Computed values

We ran PBEsol ΔSCF on r2SCAN+rVV10 geometries on a surface Hf atom (bonded to 6 O, and to F of the adsorbate; 1.1 Å below the adsorbate-free surface's top heavy atom) beside intact adsorbed MoF6 on hydroxylated monoclinic HfO2 (001) facet with 7.6 μ-OH groups per nm² (θ = 0.95 nm⁻²) (remark: its lab check passed, but had no case like this; its calibration, in a metal, may not carry over; at best metastable, as a reacted form is lower; less sure for a transition metal in a compound) and found that its BE(Hf 4f7/2) relative to E_vac of the surface prior to adsorption (single-line experimental calibration) is 21.42 eV.